| compound | space group | method | result |
|---|---|---|---|
| Ba2Pd2Ag15 | R-3m | r2SCAN | Ba 5d contribution to N(EF) in states per eV per Ba atom 0.54; Pd 4d contribution to N(EF) in states per eV per Pd atom 0.23; Ag 4d contribution to N(EF) in states per eV per Ag atom 0.040 |
| monoclinic Ga5Mg2 | #12 | r2SCAN | cell volume per atom 18.1 Å³/atom |
| orthorhombic Zn3Mg8Ba3 | #71 | r2SCAN | dNN(Mg–Zn) 2.79 Å; dNN(Ba–Zn) 3.53 Å; dNN(Ba–Mg) 3.59 Å |
| Ti4GeSbN2 | P-6m2 | r2SCAN | mean Bader charge on titanium atoms 1.48 e; mean Bader charge on germanium atoms -1.09 e; mean Bader charge on antimony atoms -0.96 e; mean Bader charge on nitrogen atoms -1.93 e |
| monoclinic SrTeO3·H2O | #14 | r2SCAN+rVV10 shifted to the HSE06 gap | a-axis refractive index at 589 nm 1.76; real part of the refractive index for E ∥ b at 589 nm 1.82; refractive index at 589 nm normal to the ab plane 1.88 |
| rhombohedral FeNa3KH6 | #166 | r2SCAN shifted to the HSE06 gap | photon energy at which the direct absorption coefficient reaches 1 μm⁻¹ 3.17 eV; calculated offset of the absorption onset above the band gap 0.47 eV; photon energy at which the direct absorption coefficient reaches 10 μm⁻¹ 5.30 eV; direct absorption coefficient at 589 nm 0.00 per μm; theoretical maximum power conversion efficiency of a 0.5 μm thick solar cell from direct absorption 2.9 % |
| rhombohedral Ce3BaK2O8 | #160 | r2SCAN | density of states effective mass for electrons 25 m_e; CB effective density of states at 300 K 3.1e+21 per cm³; gap to the next-higher conduction band 0.01 eV; effective hole mass 5.0 m_e; hole density-of-states effective mass 12 m_e; valence-band effective DOS at 300 K 1e+21 per cm³ |
| trigonal Ga2Ni2ScY | #164 | r2SCAN | interband imaginary permittivity ε″ at 3 eV 11; interband imaginary permittivity ε″ at 5 eV 8.1 |